Relaxed structures from a DFT study of interstitial Cu at the coherent twin boundary on (111) in GaP (F-43m); a rotation twin

They can include metastable forms, forms that only their symmetry keeps from distorting, and reference structures, such as a clean host or a free molecule. Many lattices were held, and may come from another functional. Learned potentials proposed many of the starting structures, and made any amorphous part.

A periodic cell with the fault and a point defect at one site (1 Cu, 144 Ga and 144 P atoms, charge +1), relaxed in r2SCAN:
289
Lattice="11.5961 -6.695 0 0 13.3901 0 0 0 37.8991" pbc="T T T"
P 5.799 -3.347 2.353
P 9.664 -3.347 2.353
P 0.001 0 2.353
P 3.866 0 2.353
P 7.731 0 2.352
P 1.933 3.348 2.353
P 5.799 3.348 2.353
P 9.664 3.348 2.353
P 0 6.695 2.353
P 3.866 6.695 2.352
P 7.731 6.695 2.352
P 1.933 10.043 2.353
Ga 7.731 -4.463 3.134
Ga 1.933 -1.115 3.135
Ga 5.799 -1.115 3.135
Ga 9.664 -1.115 3.135
Ga 0 2.232 3.135
Ga 3.866 2.232 3.134
Ga 7.731 2.232 3.135
Ga 1.934 5.58 3.135
Ga 5.798 5.58 3.135
Ga 9.664 5.58 3.135
Ga 0.001 8.927 3.134
Ga 3.866 8.927 3.135
P 7.729 -4.462 5.506
P 1.933 -1.116 5.507
P 5.798 -1.115 5.506
P 9.663 -1.115 5.506
P 0 2.232 5.507
P 3.867 2.233 5.506
P 7.73 2.232 5.506
P 1.932 5.58 5.506
P 5.797 5.58 5.506
P 9.663 5.579 5.507
P 0 8.925 5.506
P 3.865 8.927 5.506
Ga 9.661 -5.578 6.283
Ga 3.866 -2.232 6.286
Ga 7.731 -2.23 6.288
Ga 1.934 1.117 6.283
Ga 5.798 1.116 6.288
Ga 9.662 1.116 6.288
Ga -0.001 4.465 6.286
Ga 3.865 4.465 6.288
Ga 7.729 4.463 6.286
Ga 1.933 7.811 6.288
Ga 5.797 7.811 6.288
Ga 0 11.157 6.283
P 9.654 -5.574 8.66
P 3.867 -2.233 8.658
P 7.728 -2.231 8.66
P 11.595 -2.228 8.658
P 1.94 1.121 8.66
P 5.798 1.116 8.66
P 9.661 1.115 8.66
P 3.865 4.464 8.66
P 7.726 4.462 8.658
P 11.595 4.453 8.66
P 1.932 7.809 8.66
P 5.795 7.811 8.66
Ga 5.799 -3.349 9.45
Ga 9.663 -3.34 9.445
Ga -0.001 0 9.387
Ga 3.87 -0.004 9.445
Ga 11.595 0.002 9.45
Ga 9.655 3.345 9.445
Ga 1.93 3.355 9.445
Ga 7.723 6.691 9.445
Ga 1.938 10.04 9.445
Ga 7.729 0 9.45
Ga 5.795 3.347 9.45
Ga 3.864 6.695 9.45
P 9.661 -3.331 11.831
P 3.878 -0.009 11.831
P 7.728 -0.001 11.835
P 11.594 0.001 11.834
P 5.794 3.346 11.835
P 9.646 3.339 11.831
P 1.93 3.364 11.831
P 3.863 6.694 11.835
P 7.714 6.686 11.831
P 11.594 6.694 11.815
P 1.945 10.034 11.831
P 5.797 10.041 11.835
Ga 7.722 -2.228 12.627
Ga 11.594 -2.226 12.628
Ga 1.975 1.141 12.595
Ga 5.802 1.118 12.627
Ga 9.66 1.108 12.627
Ga 11.594 4.411 12.596
Ga 3.869 4.467 12.627
Ga 7.723 4.46 12.628
Ga 1.931 7.803 12.627
Ga 5.789 7.813 12.627
Ga 9.617 7.835 12.595
Ga 3.868 11.155 12.628
Cu 0.001 13.384 14.219
P 7.729 -2.226 14.994
P 11.594 -2.216 14.993
P 1.956 1.13 15.007
P 5.802 1.11 14.994
P 9.654 1.111 14.994
P 11.594 4.431 15.008
P 3.863 4.47 14.994
P 7.714 4.454 14.993
P 1.938 7.806 14.994
P 5.789 7.806 14.994
P 9.636 7.824 15.006
P 3.877 11.149 14.993
Ga 11.594 -4.415 15.827
Ga 5.798 -1.115 15.801
Ga 9.658 -1.116 15.801
Ga 7.729 2.228 15.801
Ga 11.594 2.168 15.818
Ga 3.916 2.261 15.818
Ga 1.934 5.579 15.801
Ga 5.793 5.58 15.801
Ga 9.619 5.553 15.828
Ga 3.862 8.922 15.801
Ga 7.676 8.955 15.817
Ga 1.973 12.248 15.828
P 11.594 -4.464 18.175
P 5.798 -1.118 18.161
P 9.661 -1.115 18.161
P 3.864 2.231 18.17
P 7.728 2.229 18.161
P 11.594 2.23 18.17
P 1.931 5.58 18.161
P 5.795 5.577 18.161
P 9.661 5.578 18.175
P 3.865 8.924 18.161
P 7.729 8.926 18.169
P 1.931 12.273 18.175
Ga 9.659 -3.342 18.961
Ga 3.871 -0.003 18.961
Ga 7.729 -0.001 18.958
Ga 11.594 -0.006 18.961
Ga 5.8 3.349 18.961
Ga 9.657 3.341 18.961
Ga 1.933 3.353 18.961
Ga 3.863 6.694 18.958
Ga 7.722 6.693 18.961
Ga 11.594 6.694 18.962
Ga 1.936 10.036 18.961
Ga 5.793 10.043 18.961
P 5.798 -3.348 21.319
P 9.662 -3.347 21.319
P -0.001 -0.001 21.319
P 3.866 -0.001 21.319
P 7.73 0 21.317
P 1.932 3.348 21.319
P 5.798 3.347 21.319
P 9.662 3.346 21.319
P -0.001 6.694 21.319
P 3.865 6.694 21.317
P 7.729 6.695 21.319
P 1.932 10.041 21.319
Ga 9.662 -5.579 22.111
Ga 3.865 -2.233 22.112
Ga 7.73 -2.231 22.111
Ga 1.933 1.116 22.111
Ga 5.799 1.115 22.111
Ga 9.662 1.114 22.111
Ga -0.001 4.463 22.112
Ga 3.865 4.464 22.111
Ga 7.73 4.463 22.112
Ga 1.933 7.809 22.111
Ga 5.796 7.81 22.111
Ga -0.001 11.156 22.111
P 9.664 -5.579 24.471
P 3.866 -2.231 24.471
P 7.731 -2.231 24.471
P 1.933 1.116 24.471
P 5.799 1.117 24.471
P 9.664 1.116 24.471
P 0.001 4.464 24.472
P 3.866 4.464 24.471
P 7.731 4.464 24.471
P 1.933 7.811 24.471
P 5.798 7.812 24.471
P 0 11.159 24.471
Ga 7.731 -4.463 25.261
Ga 1.933 -1.116 25.261
Ga 5.799 -1.115 25.262
Ga 9.664 -1.115 25.262
Ga 0.001 2.232 25.261
Ga 3.866 2.232 25.261
Ga 7.732 2.232 25.262
Ga 1.934 5.579 25.262
Ga 5.799 5.58 25.262
Ga 9.664 5.58 25.261
Ga 0.001 8.927 25.261
Ga 3.866 8.927 25.262
P 7.732 -4.462 27.622
P 1.934 -1.114 27.622
P 5.799 -1.115 27.622
P 9.665 -1.115 27.622
P 0.001 2.233 27.622
P 3.867 2.233 27.622
P 7.732 2.233 27.622
P 1.934 5.58 27.622
P 5.799 5.58 27.622
P 9.665 5.58 27.622
P 0.001 8.928 27.622
P 3.867 8.928 27.622
Ga 5.799 -3.347 28.417
Ga 9.665 -3.346 28.416
Ga 0.001 0.001 28.417
Ga 3.866 0.001 28.416
Ga 7.732 0.001 28.416
Ga 1.934 3.349 28.416
Ga 5.799 3.349 28.417
Ga 9.665 3.349 28.416
Ga 0.001 6.696 28.417
Ga 3.867 6.696 28.416
Ga 7.732 6.696 28.416
Ga 1.934 10.044 28.416
P 5.8 -3.346 30.792
P 9.665 -3.346 30.792
P 0.002 0.001 30.792
P 3.867 0.001 30.792
P 7.732 0.001 30.792
P 1.934 3.349 30.792
P 5.8 3.349 30.792
P 9.665 3.349 30.792
P 0.002 6.696 30.792
P 3.867 6.696 30.792
P 7.733 6.696 30.791
P 1.934 10.044 30.792
Ga 7.733 -4.462 31.581
Ga 1.935 -1.115 31.581
Ga 5.8 -1.114 31.581
Ga 9.665 -1.115 31.581
Ga 0.002 2.233 31.581
Ga 3.867 2.233 31.581
Ga 7.733 2.233 31.581
Ga 1.935 5.58 31.581
Ga 5.8 5.581 31.581
Ga 9.665 5.58 31.581
Ga 0.002 8.928 31.581
Ga 3.867 8.928 31.581
P 7.732 -4.462 33.945
P 1.934 -1.115 33.945
P 5.8 -1.115 33.945
P 9.665 -1.115 33.945
P 0.001 2.232 33.945
P 3.867 2.233 33.945
P 7.732 2.233 33.945
P 1.934 5.58 33.945
P 5.8 5.58 33.945
P 9.665 5.58 33.945
P 0.001 8.927 33.945
P 3.867 8.928 33.945
Ga 9.665 -5.578 34.73
Ga 3.867 -2.231 34.73
Ga 7.733 -2.231 34.73
Ga 1.934 1.117 34.73
Ga 5.8 1.117 34.73
Ga 9.665 1.117 34.73
Ga 0.002 4.464 34.73
Ga 3.867 4.464 34.73
Ga 7.732 4.464 34.73
Ga 1.934 7.812 34.73
Ga 5.8 7.812 34.73
Ga 0.002 11.159 34.73
P 9.665 -5.579 37.098
P 3.867 -2.231 37.098
P 7.732 -2.231 37.098
P 1.934 1.116 37.098
P 5.799 1.117 37.098
P 9.665 1.117 37.098
P 0.001 4.464 37.098
P 3.867 4.464 37.098
P 7.732 4.464 37.098
P 1.934 7.812 37.098
P 5.799 7.812 37.098
P 0.001 11.159 37.098
Ga 5.8 -3.347 37.882
Ga 9.665 -3.347 37.882
Ga 0.001 0.001 37.882
Ga 3.867 0.001 37.882
Ga 7.732 0.001 37.882
Ga 1.934 3.348 37.882
Ga 5.799 3.348 37.882
Ga 9.665 3.348 37.882
Ga 0.001 6.696 37.882
Ga 3.867 6.696 37.881
Ga 7.732 6.696 37.882
Ga 1.934 10.043 37.882

A periodic cell with the fault and a point defect at one site (1 Cu, 144 Ga and 144 P atoms, charge +1), relaxed in r2SCAN:
289
Lattice="11.5961 -6.695 0 0 13.3901 0 0 0 37.8991" pbc="T T T"
P 5.799 -3.348 2.346
P 9.664 -3.347 2.346
P 0.002 0.001 2.346
P 3.866 0 2.347
P 7.731 0.001 2.345
P 1.933 3.348 2.347
P 5.799 3.348 2.347
P 9.664 3.348 2.346
P 0 6.695 2.346
P 3.866 6.694 2.345
P 7.732 6.695 2.346
P 1.934 10.043 2.346
Ga 7.732 -4.463 3.126
Ga 1.934 -1.116 3.127
Ga 5.799 -1.116 3.127
Ga 9.663 -1.115 3.126
Ga 0.001 2.232 3.127
Ga 3.866 2.232 3.127
Ga 7.732 2.232 3.127
Ga 1.934 5.58 3.127
Ga 5.799 5.58 3.127
Ga 9.665 5.58 3.126
Ga 0.001 8.927 3.126
Ga 3.866 8.926 3.126
P 7.732 -4.463 5.498
P 1.934 -1.116 5.5
P 5.8 -1.116 5.5
P 9.662 -1.113 5.499
P 0.001 2.232 5.5
P 3.867 2.232 5.5
P 7.733 2.233 5.5
P 1.933 5.581 5.5
P 5.8 5.58 5.5
P 9.668 5.582 5.499
P 0.001 8.927 5.498
P 3.867 8.924 5.499
Ga 9.663 -5.577 6.281
Ga 7.732 -2.233 6.281
Ga 11.594 -2.229 6.274
Ga 1.934 1.116 6.278
Ga 5.8 1.116 6.277
Ga 9.666 1.118 6.281
Ga 3.866 4.465 6.278
Ga 7.736 4.466 6.274
Ga 1.932 7.813 6.281
Ga 5.802 7.812 6.281
Ga 0.002 11.157 6.28
Ga 3.867 11.155 6.274
P 11.585 -2.224 8.647
P 7.744 4.471 8.647
P 3.866 11.145 8.647
P 9.662 -5.576 8.654
P 7.731 -2.234 8.654
P 1.934 1.117 8.653
P 5.8 1.116 8.652
P 9.667 1.119 8.654
P 3.867 4.465 8.653
P 1.93 7.812 8.654
P 5.803 7.813 8.654
P 0.002 11.156 8.654
Ga 5.8 -3.348 9.447
Ga 9.663 -3.347 9.447
Ga 3.867 -0.018 9.417
Ga 7.735 -0.001 9.427
Ga 9.666 3.348 9.447
Ga 1.918 3.358 9.417
Ga 5.815 3.357 9.417
Ga 0.001 6.697 9.447
Ga 3.867 6.7 9.426
Ga 7.733 6.697 9.447
Ga 11.595 6.694 9.427
Ga 1.933 10.042 9.447
P 9.664 -3.353 11.833
P 5.805 -3.344 11.833
P 3.868 -0.053 11.818
P 7.776 -0.025 11.812
P 9.665 3.342 11.833
P 1.887 3.377 11.818
P 5.844 3.374 11.818
P 0.006 6.699 11.833
P 3.867 6.747 11.812
P 7.726 6.699 11.833
P 11.554 6.671 11.812
P 1.928 10.046 11.833
Cu 3.863 2.231 11.876
Ga 7.735 -2.243 12.642
Ga 9.677 1.119 12.642
Ga 11.593 4.452 12.641
Ga 1.925 7.821 12.642
Ga 5.807 7.821 12.642
Ga 9.652 7.814 12.641
Ga 11.541 -2.199 12.679
Ga 1.826 1.054 12.677
Ga 5.907 1.054 12.676
Ga 7.787 4.496 12.678
Ga 3.866 4.589 12.676
Ga 3.866 11.094 12.679
P 3.866 -2.231 15.024
P 7.734 -2.233 15.002
P 1.922 1.11 15.019
P 5.809 1.111 15.018
P 9.667 1.114 15.002
P 0 4.464 15.024
P 3.866 4.477 15.018
P 7.73 4.464 15.023
P 11.593 4.462 15.002
P 1.933 7.815 15.002
P 5.798 7.816 15.002
P 9.661 7.81 15.002
Ga 7.731 -4.463 15.801
Ga 11.583 -4.465 15.81
Ga 5.808 -1.124 15.81
Ga 9.658 -1.112 15.807
Ga 3.865 2.232 15.786
Ga 7.744 2.229 15.81
Ga 1.93 5.593 15.81
Ga 5.802 5.593 15.81
Ga 9.668 5.582 15.806
Ga 0 8.928 15.801
Ga 3.865 8.921 15.807
Ga 1.924 12.265 15.81
P 3.865 2.233 18.148
P 7.73 -4.463 18.16
P 11.594 -4.463 18.166
P 5.799 -1.117 18.166
P 9.662 -1.115 18.165
P 7.733 2.232 18.166
P 1.932 5.582 18.166
P 5.798 5.582 18.166
P 9.664 5.58 18.164
P 0 8.927 18.16
P 3.865 8.926 18.164
P 1.931 12.273 18.166
Ga 9.661 -3.346 18.957
Ga -0.001 0 18.959
Ga 3.865 0.001 18.951
Ga 7.731 0 18.96
Ga 11.594 0.002 18.957
Ga 1.933 3.348 18.951
Ga 5.797 3.348 18.951
Ga 9.666 3.349 18.957
Ga 3.865 6.696 18.96
Ga 7.732 6.698 18.957
Ga 1.932 10.041 18.957
Ga 5.798 10.041 18.957
P 5.797 -3.348 21.316
P 9.662 -3.347 21.316
P -0.001 0 21.317
P 3.865 0.001 21.311
P 7.73 0 21.318
P 11.595 0 21.316
P 1.933 3.347 21.311
P 5.796 3.347 21.311
P 9.663 3.348 21.316
P 3.864 6.695 21.318
P 7.73 6.696 21.316
P 1.932 10.042 21.316
Ga 9.662 -5.579 22.107
Ga 3.864 -2.231 22.104
Ga 7.729 -2.232 22.108
Ga 1.932 1.116 22.105
Ga 5.796 1.116 22.106
Ga 9.662 1.116 22.108
Ga 0 4.463 22.104
Ga 3.864 4.463 22.106
Ga 7.729 4.463 22.104
Ga 1.931 7.811 22.108
Ga 5.797 7.811 22.108
Ga -0.001 11.158 22.108
P 9.662 -5.579 24.468
P 3.864 -2.231 24.466
P 7.729 -2.232 24.468
P 1.932 1.116 24.466
P 5.797 1.116 24.466
P 9.662 1.116 24.468
P -0.001 4.463 24.466
P 3.864 4.463 24.467
P 7.729 4.463 24.466
P 1.931 7.81 24.468
P 5.797 7.811 24.468
P -0.001 11.158 24.468
Ga 7.73 -4.464 25.257
Ga 1.932 -1.116 25.256
Ga 5.796 -1.116 25.256
Ga 9.662 -1.117 25.256
Ga -0.001 2.231 25.256
Ga 3.864 2.231 25.256
Ga 7.729 2.231 25.256
Ga 11.595 2.231 25.257
Ga 1.932 5.578 25.256
Ga 5.797 5.579 25.256
Ga 9.662 5.579 25.256
Ga 3.864 8.927 25.256
P 7.729 -4.464 27.619
P 1.932 -1.116 27.617
P 5.797 -1.117 27.618
P 9.663 -1.116 27.617
P -0.001 2.231 27.617
P 3.865 2.231 27.618
P 7.729 2.231 27.618
P 11.595 2.231 27.618
P 1.931 5.579 27.618
P 5.797 5.578 27.618
P 9.662 5.579 27.617
P 3.864 8.926 27.617
Ga 9.662 -3.348 28.41
Ga 3.864 -0.001 28.41
Ga 7.729 -0.001 28.41
Ga 11.595 -0.001 28.411
Ga 1.931 3.347 28.41
Ga 5.797 3.347 28.411
Ga 9.662 3.347 28.41
Ga 3.864 6.694 28.41
Ga 7.729 6.694 28.41
Ga 11.595 6.694 28.411
Ga 1.931 10.042 28.41
Ga 5.797 10.042 28.411
P 5.797 -3.348 30.788
P 9.663 -3.348 30.787
P -0.001 -0.001 30.787
P 3.865 -0.001 30.787
P 7.73 -0.001 30.786
P 1.932 3.347 30.787
P 5.797 3.347 30.788
P 9.662 3.347 30.787
P -0.001 6.694 30.788
P 3.864 6.694 30.786
P 7.73 6.694 30.787
P 1.932 10.042 30.787
Ga 7.73 -4.464 31.575
Ga 1.932 -1.116 31.575
Ga 5.797 -1.116 31.575
Ga 9.662 -1.117 31.575
Ga -0.001 2.231 31.575
Ga 3.864 2.231 31.575
Ga 7.73 2.231 31.575
Ga 1.932 5.579 31.575
Ga 5.797 5.579 31.575
Ga 9.663 5.579 31.575
Ga -0.001 8.926 31.575
Ga 3.864 8.926 31.575
P 7.73 -4.464 33.94
P 1.932 -1.116 33.94
P 5.797 -1.116 33.94
P 9.663 -1.116 33.94
P 0 2.231 33.94
P 3.865 2.231 33.94
P 7.73 2.231 33.94
P 1.932 5.579 33.94
P 5.797 5.578 33.94
P 9.663 5.579 33.94
P -0.001 8.926 33.94
P 3.865 8.926 33.94
Ga 9.663 -5.58 34.724
Ga 3.865 -2.232 34.724
Ga 7.73 -2.232 34.724
Ga 1.932 1.115 34.724
Ga 5.797 1.115 34.724
Ga 9.663 1.115 34.724
Ga 0 4.463 34.724
Ga 3.865 4.463 34.724
Ga 7.73 4.463 34.724
Ga 1.932 7.81 34.724
Ga 5.798 7.81 34.724
Ga 0 11.158 34.724
P 9.664 -5.58 37.092
P 3.866 -2.232 37.092
P 7.731 -2.232 37.092
P 1.933 1.116 37.092
P 5.798 1.116 37.092
P 9.664 1.116 37.092
P 0 4.463 37.092
P 3.866 4.463 37.092
P 7.731 4.463 37.092
P 1.933 7.81 37.092
P 5.798 7.81 37.092
P 0 11.158 37.092
Ga 5.798 -3.348 37.875
Ga 9.664 -3.348 37.875
Ga 0.001 0 37.875
Ga 3.866 0 37.875
Ga 7.731 0 37.874
Ga 1.933 3.347 37.875
Ga 5.798 3.347 37.875
Ga 9.664 3.347 37.875
Ga 0 6.695 37.875
Ga 3.866 6.694 37.874
Ga 7.731 6.695 37.874
Ga 1.933 10.042 37.874
